DFT results

Within HSE, a Si vacancy near the interface of HfO<sub>2</sub>/SiO<sub>2</sub> on Si<sub>0.75</sub>Ge<sub>0.25</sub>(001) pseudomorphically strained to Si (1.6 Å toward the Si<sub>0.75</sub>Ge<sub>0.25</sub> interior from interface 4, at the lower (001) face of Si<sub>0.75</sub>Ge<sub>0.25</sub> against SiO<sub>2</sub>, 4 Si neighbour shell) (remark: one site in one model; the defect moves or rebonds away from this site; this method missed its lab check) is found to have an isotropic part of the 29Si hyperfine tensor at the atom with the largest spin, charge state +1 of -313.7 MHz. A substitutional Ca impurity at the Al site in 2H-AlN (charge 0, spin 1/2, about Cs symmetry, nucleus: Al with 4 N at 1.86 to 1.94 Å, 1.94 Å from the atom with the most spin) was studied in r2SCAN on HSE06 geometries, where its e²qQ/h of ²⁷Al equals 8.43 MHz and its net spin within the atom's Voronoi cell equals -0.002 electrons. Ru(PhEt) adsorbed on Ru(10-15) precovered with 13.3 O per nm² (1.35 nm² cell, PhEt: ethylbenzene) was studied in RPBE//rev-vdW-DF2 (remark: the same calculation in rev-vdW-DF2 missed its lab check on clean surfaces; an adsorbate's ring lies on the surface, and has nearly left its metal; the search may have missed a lower arrangement of the layer; it binds differently on the clean surface), where its change in E<sub>ads</sub> with respect to the pristine surface (positive = less strongly bound) equals 1.27 eV. N<sub>2</sub> adsorbed on RuAl(110) exposing both Al and Ru atoms was studied in RPBE//rev-vdW-DF2 (remark: the same calculation in rev-vdW-DF2 missed its lab check), where its chemisorption or physisorption energy (negative if bound) equals -0.52 eV and its formation energy ΔE<sub>f</sub> with respect to gaseous NH<sub>3</sub> and H<sub>2</sub> equals 1.09 eV. Within PBEsol ΔSCF on r2SCAN+rVV10 geometries, an I atom (bonded to Ti; one of 4 alike) of intact adsorbed TiI4 on OH/H-terminated Si(100)-(2×1) (one of each per dimer, all OH on the same side of the dimer row) (adsorbate coverage of 0.85 per nm²) (remark: its lab check passed, but had no case like this; the surface is metastable, as it has a lower form; less sure, as electrons probably drifted into a level that the hole pulls down) is found to have an I 3d5/2 binding energy (referenced to the vacuum level of the adsorbate-free surface, calibrated to one measured line) of 624.13 eV. Within r²SCAN, an O atom (bonded to 2 In and 1 Ga; to 3 In and 1 Ga without the defect; 1.75 Å from the defect) at an O vacancy (charge +2; the missing O was bonded to 3 In; nearest metals In at 2.1 Å, In at 2.2 Å, In at 2.4 Å, Ga at 3.2 Å and In at 3.3 Å) in am-InGaZnO<sub>4</sub> (remark: such values missed their lab check; a learned potential made the glass; the sign means little, as η is near 1) is found to have a ¹⁷O quadrupolar coupling constant C_Q of -2.74 MHz and a quadrupolar asymmetry of 0.97. Within HSE, the N–F complex (N<sub>O</sub>–F<sub>O</sub>) in sinoite (Si<sub>2</sub>N<sub>2</sub>O) (charge +1, spin 1/2, about Cs symmetry, nucleus: N with 3 Si at 1.72 to 1.73 Å, 2.76 Å from the atom with the most spin, mean of 2 alike) is found to have an a<sub>iso</sub>(¹⁴N) of 2.06 MHz, a ¹⁴N anisotropic hyperfine constant b (A∥ = a + 2b) of 1.94 MHz, a ¹⁴N nuclear quadrupole coupling constant of -2.07 MHz, a η<sub>EFG</sub> of 0.08, a net spin within the atom's Voronoi cell of 0.031 electrons and a s contribution to the site's PAW-sphere spin magnetisation of 0.001 electrons. Within transition-state theory on RPBE//r2SCAN+rVV10, the reaction SiCl4 → SiCl3* + Cl* (dissociative adsorption) on Al(111) clean surface (1.10 nm² simulation cell) (remark: r2SCAN+rVV10 missed its lab check on barriers) is found to have a base-10 logarithm of the per-site rate (s⁻¹, per free site) of barrier crossing from the gas at 1 Torr and 100 °C of -15.2, a base-10 logarithm of the per-site rate (s⁻¹, per free site) of barrier crossing from the gas at 1 Torr and 200 °C of -11.5, a base-10 logarithm of the per-site rate (s⁻¹, per free site) of barrier crossing from the gas at 1 Torr and 300 °C of -9.1 and a base-10 logarithm of the per-site rate (s⁻¹, per free site) of barrier crossing from the gas at 1 Torr and 400 °C of -7.4. Within LAK on r2SCAN geometries, a Ga atom (bonded to 4 O; 3.55 Å from the defect) at an O vacancy (charge +2; the missing O was bonded to 3 Ga; nearest metals Ga at 2.2 Å, Ga at 2.6 Å, Ga at 2.9 Å, Ga at 3.1 Å and Ga at 3.1 Å) in amorphous In-Ga-O with In:Ga = 1:5 (remark: such values missed their lab check; a learned potential made the glass) is found to have a ⁷¹Ga quadrupolar coupling constant C_Q of -22.2 MHz. Within GGA-PBEsol, vacancy-compensated, anion-doped Pca2₁ ZrO<sub>2</sub> with N on 3.12% of anion sites and 1.56% of O sites empty (biaxially strained (-2%) (001) film, Zr<sub>32</sub>O<sub>61</sub>N<sub>2</sub> cell, single-domain polarization reversal passing through the tetragonal phase) (remark: not checked against measurements) is found to have a polarization reversal barrier of 31.9 meV per formula unit, a total energy change on polarization reversal with the dopant configuration frozen of 13.0 meV per formula unit and a c-axis spontaneous polarization, half the polarization change on switching of 55.6 μC/cm². AlV<sub>2</sub>C (space group P6<sub>3</sub>/mmc) (MAX phase, shear on the (0001) plane in the [2-1-10] direction, all other stress components relaxed) was studied in r²SCAN, where its frequency of the softest non-translational phonon mode in a small supercell under 12.2% shear strain (negative values denote imaginary modes) equals 1.86 THz. Within r²SCAN, the vacancy–Mn complex (V<sub>N</sub>–Mn<sub>Ga</sub>) in wurtzite GaN (space group P6<sub>3</sub>mc) (N↑ − N↓ equivalent to 3 μB at q = +2 and 4 μB at q = +1) (remark: such values missed their lab check) is found to have a photoluminescence linewidth at 0 K for recombination of a conduction-band electron with the defect in charge state +2 of 0.38 eV. Within GGA-PBEsol, ZrO<sub>2</sub> (Pca2₁) ((011)-oriented film under -2% epitaxial (biaxial) strain, coherent polarization switching through the tetragonal phase) (remark: not checked against measurements) is found to have a polarization reversal barrier of 35.0 meV per formula unit and a c-axis spontaneous polarization, half the polarization change on switching of 58.4 μC/cm². an additional yttrium atom in an amorphous SiBCN matrix containing 8% hydrogen (energetically preferred site of each cell, arithmetic mean over cells) was studied in DD-PBE0 on r2SCAN geometries (remark: not checked against measurements; the glass is a bond-switching model; the guest binds to a flaw of the glass in some cells; a charge between them is left out, as it didn't stay on the guest), where its (3+/+) level relative to the valence band maximum equals 1.18 eV. Within r²SCAN, a Si vacancy near the interface of HfO2/SiO2 on Si(110) (6.5 Å into the Si from interface 1, the upper (110) face of Si against SiO2, at a site bonded to 4 Si) (remark: one site in one model; one charge is only metastable; a nearby site is lower; a lower state of another sort isn't counted; the same calculation in HSE06 missed its lab check) is found to have a (+2/+1) charge transition level above the Si VBM of -0.34 eV. An O atom (bonded to 2 In, 1 Ga and 1 Zn at 1.89 to 2.28 Å) in amorphous multicomponent oxide with In, Ga and Zn cations in a mole ratio of 3:2:1 (non-defective cell, melt-quench realization 5) was studied in HSE06 on r2SCAN geometries (remark: such values missed their lab check; a learned potential made the glass), where its ¹⁷O quadrupolar coupling constant C_Q equals -2.65 MHz.